Calculated properties

amorphous InGaZnO4, Zn atom (neighbours O at 1.94, 1.96 and 2.01 Å; H at 1.62 Å; nearest metal Zn at 2.99 Å; 1.62 Å from the defect) at interstitial H (charge -1; as H on metal; nearest metals Zn at 1.6 Å, Zn at 1.8 Å, Ga at 2.6 Å, Zn at 2.7 Å and In at 3.2 Å) / r2SCAN ΔSCF (remark: not checked against measurements; a learned potential made the glass; usually not the lowest form at this charge; without the cell's charged background, about 0.2 eV higher per unit of positive charge) / Zn 2p XPS binding energy shift vs. the mean over Zn atoms in the defect-free film: -0.49 eV